Computed values

We ran PBEsol on NiMoO3 in R-3 (+2% biaxial strain in the (0001) plane) and found that its magnetic moment is 0.2 μ_B/atom.
When MnNi in Pmma (on the lattice of MnPt) is calculated with LDA (VWN), the magnetic moment is 0.0 μ_B/atom.
When Mn2FeSi in F-43m, #216 is calculated with PBEsol (remark: not the ground state; doubtful), the magnetic moment is 0.5 μ_B/atom.
We ran rev-vdW-DF2 on Fe7Al2 in P-3m1, #164 (at 3 GPa) and found that its magnetic moment is 1.6 μ_B/atom.
We ran vdW-DF2 on MnCoNi4 in Pmm2, #25 (at 10 GPa) and found that its magnetic moment is 1.0 μ_B/atom.
We ran rev-vdW-DF2 on Mn2Co3Tl in Cmmm, #65 and found that its magnetic moment is 1.5 μ_B/atom.
When RbVI3 in P6_3/mmc, #194 is calculated with HSE06 (remark: not the ground state), the magnetic moment is 0.6 μ_B/atom.
We ran LDA on VHfS3Se in P3m1, #156 and found that its magnetic moment is 0.1 μ_B/atom.